Calculated properties

We ran r2SCAN on N occupying the oxygen site in a-InGaZnO4 (O site, original bond lengths 2.02 Å (Ga) and 2.11, 2.16, 2.29 Å (In)) (remark: a learned potential made the glass; not checked against measurements, and a related check on crystals missed; one site in one model) and found that its reaction energy of filling the O vacancy (negative if favourable) (from ½N2, charge 0 when empty and -1 when filled, Fermi level at the conduction band minimum) is 0.35 eV and its reaction energy of filling the O vacancy (negative if favourable) (from ½N2, charge +2 when empty and -1 when filled, Fermi level at the conduction band minimum) is 1.38 eV.